DFT results

BaSm2CoO5(011) (Immm, no. 71) (top layer a half layer of Ba, then O) was studied in r2SCAN+U (remark: 4f levels left out), where its unoccupied surface-state depth (E_c − E_ss) equals 0.22 eV and its direction-averaged surface stress (tensile positive) equals 1.1 N/m.